First-principles data

gaseous Te(tBu)2, name: bis(tert-butyl)tellurium
functional: binary-encounter-Bethe (BEB) theory on Hartree-Fock orbitals with an ωB97M-V threshold
remark: this method missed its lab check
peak total electron-impact ionization cross section: 26.7 Å²

gallium mononitride, Cd substitutional on Ga complexed with F at an interstitial site, charge -1, C1 but nearly Cs symmetry, local vibrational mode: the 3rd highest of 8, mostly of atoms other than the defect's F
functional: r²SCAN
remark: may lie within the host's longitudinal optical band
share of the mode's kinetic energy (on an N 2.27 Å from the defect's F): 0.72
share of the mode's kinetic energy (on the defect's F): 0.03

Si(110) covered with hydrogen except at the reacting site, band of the bend of SiH bonded to three Si (4 modes per cell) beside the reacting site before the step AsH3(g) → AsH2* + H* (at two bonded surface atoms (bare Si and bare Si)), 1.3 nm² per periodic cell
functional: rev-vdW-DF2
remark: not checked against measurements
infrared intensity (per cell, field normal to the surface): 2.3 km/mol

the reaction CH3CH(CH3)OH* → CH3CH(CH2)OH* + H* on Mo(110) precovered with 1.1 PhMe per nm², 1.75 nm² cell
functional: RPBE//rev-vdW-DF2
activation barrier from the adsorbed reactant: 1.02 eV